MgFeO$_{3}$ (R$\bar{3}$, no. 148); LAK (remark: doubtful: the average over energy may be far from the value at the Fermi level itself, and can even change the other way); electronic DOS in a window of about ±0.2 eV centered on the Fermi energy: 0.579 states/eV per atom
MgZnSe$_{2}$ (P6$_{3}$mc, no. 186), +3.6% equibiaxial strain in (0001); PBE+D3; calculated band gap: 1.39 eV
cobalt blue (CoAl$_{2}$O$_{4}$), +3.6% equibiaxial strain in (001); rigid-ion Morse (force field); volume: 9.6 Å3/atom
calcium carbonate (Pnma, no. 62), +1.6% equibiaxial strain in (001); DFT-LDA (remark: doubtful); m$_{h}$* (harmonic average over directions): 2.593 m_e
HfTiO4 (I-4m2), +2.25% shear strain between [110] and [001]; GGA-PBEsol (remark: doubtful: the cells may differ in a second way, such as a distortion that only some of them made, so their differences needn't come from the stated change); calculated direct band gap: 2.808 eV
ε-zirconium dihydride (I4/mmm, no. 139); GGA-PBEsol; C$_{13}$: 114.7 GPa; C$_{33}$: 156.4 GPa; C$_{44}$: 34.66 GPa; Poisson's ratio from the Hill-averaged bulk and shear moduli: 0.391; longitudinal sound velocity v$_{l}$ (polycrystalline): 5.666 km s⁻¹; transverse acoustic velocity v$_{T}$ in polycrystalline form: 2.396 km s⁻¹
TiZn (R-3m); GGA-PBE; calculated band gap: 0.00 eV
γ-germanium(IV) nitride; HSE06@PBE; calculated band gap: 3.10 eV
β-lithium antimonide; GGA-PBEsol; calculated band gap: 0.71 eV; vs expt.: band gap = 1.25 eV (β)
Zn$_{2}$InSc$_{3}$O$_{8}$ (R$\bar{3}$m, no. 166); GGA-PBEsol (remark: doubtful); m$_{h}$* (harmonic average over directions): 1.602 m_e
TiGeO4 (P63mc); SCAN (remark: doubtful: it includes the strain energy of another functional's geometry); formation energy from the elements: -2.50 eV per atom
Al$_{2}$PSb (R3m, no. 160), -1% equibiaxial strain in (10$\bar{1}$0); LDA (VWN); calculated direct band gap: 0.262 eV
WMo2N3 (P-6m2); RPBE (remark: doubtful: the average over energy may be far from the value at the Fermi level itself, and can even change the other way); electronic DOS in a window of about ±0.4 eV centered on the Fermi energy: 0.458 states/eV per atom
GaAlNAs (Pmc2$_{1}$, no. 26); MACE-MPA-0 (machine-learned potential) (remark: doubtful: it relaxed to a cell whose proportions differ from the given one's by over 8%); compression modulus: 88 GPa
Ru$_{4}$GeSi$_{3}$ (R3, no. 146), under uniaxial strain of -1.2% in the [0001] direction; HSE06@PBE; calculated direct band gap: 0.426 eV
CoCu (P$\bar{6}$m2, no. 187); WC; magnetic moment per atom: 0.78 μB per atom
Al$_{6}$P$_{3}$As$_{2}$Sb (Cm, no. 8); MACE-MPA-0+D3(BJ) (machine-learned potential); wavenumber of the lowest-lying optical phonon at the Brillouin zone centre (negative if imaginary): 61.42 cm^-1
copper(I) oxide (Pn$\bar{3}$m, no. 224), +2.4% equibiaxial strain in (001); GGA-PBEsol (remark: doubtful); out-of-plane strain normal to (001): -4.203 %
HfSi$_{3}$C$_{4}$ (P3m1, no. 156); GGA-PBE; calculated direct band gap: 1.180 eV
In$_{5}$GaAl$_{2}$N$_{8}$ (Cm, no. 8), -2.4% equibiaxial strain in (001); CHGNet 0.3.0 (machine-learned potential); volume: 13.6 Å3/atom
Mg$_{7}$S$_{3}$Se$_{2}$Te$_{2}$ (Imm2, no. 44); SevenNet-l3i5 (machine-learned potential); formation energy from the elements: -1.19 eV per atom
Al4P3As (P-4m2); r2SCAN meta-GGA; volume: 21.1 Å3/atom
rhombohedral MgCuO3 (No. 148); GGA-PBE; compression modulus: 145 GPa
FeCo$_{2}$Mn (Pmmm, no. 47), at the lattice parameters of FeCo$_{2}$Pt; GGA-PBE; calculated band gap: 0.00 eV
SnAl$_{2}$SiO$_{6}$ (R3, no. 146); vdW-DF-cx; m$_{h}$* (harmonic average over directions): 1.765 m_e
FeAuGa$_{2}$ (P4/mmm, no. 123); GGA-PBEsol; C$_{33}$: 152.0 GPa; C$_{44}$: 1.18 GPa; Poisson's ratio from the Hill-averaged bulk and shear moduli: 0.445
Li$_{4}$Mg$_{2}$PbSn (R$\bar{3}$m, no. 166); GGA-PBE; ρ$_{calc}$: 4.346 g/cc; mean nearest-neighbor separation: 2.896 Å; lattice parameter a: 4.771 Å; c lattice constant: 23.39 Å; mean distance d$_{avg}$ of the 14 nearest atoms from the Mg site: 3.116 Å
Ti3NbN4 (Pm-3m); vdW-DF-C09; Poisson's ratio from the Hill-averaged bulk and shear moduli: 0.233; longitudinal sound velocity v$_{l}$ (polycrystalline): 9.607 km s⁻¹; transverse acoustic velocity v$_{T}$ in polycrystalline form: 5.672 km s⁻¹; Θ$_{D}$ (elastic): 876.3 K
Li$_{5}$TaO$_{5}$ (C2/m, no. 12), under uniaxial strain of -1.6% in the [100] direction; rSCAN; volume: 9.6 Å3/atom
manganese(II) sulfide (P6$_{3}$/mmc, no. 194), under uniaxial strain of -1.2% in the [0001] direction; GGA-PBE; average transverse strain: 0.250 %
Ag$_{2}$NiSn (Pmm2, no. 25); SevenNet-l3i5 (machine-learned potential); volume: 17.1 Å3/atom
RuSi$_{2}$ (Fm$\bar{3}$m, no. 225); GGA-PBE; electronic DOS in a window of about ±0.2 eV centered on the Fermi energy: 0.733 states/eV per atom; Fermi velocity averaged over the Fermi surface: 5.779 10⁵ m/s